{"formula": "amorphous InGaZnO4 generated with a cooling rate of 270 K/ps", "case": "Zn atom (bonded to 5 O; 3.52 Å from the defect) at an O vacancy (charge 0; the missing O was bonded to 2 In and 2 Zn; nearest metals In at 1.4 Å, Zn at 2.0 Å, Zn at 2.0 Å, Zn at 3.3 Å and Ga at 3.3 Å)", "xc": "HSE06 on r²SCAN geometries", "remark": "such values missed their lab check; a learned potential made the glass; the structure isn't a minimum in HSE06; includes a lasting rearrangement of the glass", "nuclear quadrupole coupling constant C_Q of ⁶⁷Zn [MHz]": -16.4}